Simulation summary

compound & symmetry & theory & electron occupation of the 5s subshell per tin atom & occupied Sn 5s band center relative to the valence band maximum [eV] & electron occupation of the 5p subshell per tin atom & electron occupation of the 4s subshell per germanium atom & occupied Ge 4s band center relative to the valence band maximum [eV] & electron occupation of the 4p subshell per germanium atom \\
\hline
C18H48GeSi3Sn & R3 & r²SCAN+rVV10 & 1.2 & -5.76 & 2.0 & 1.3 & -7.33 & 3.1 \\